Simulation summary

formula & case & functional & remark & oxygen-17 quadrupolar coupling C_Q [MHz] \\
\hline
amorphous InGaZnO4 generated with a cooling rate of 3 K/ps & O atom (bonded to 1 Ga and 2 Zn at 1.85 to 1.93 Å), defect-free, quenched sample 2 & HSE06 on r2SCAN geometries & such values missed their lab check; a learned potential made the glass & 4.13 \\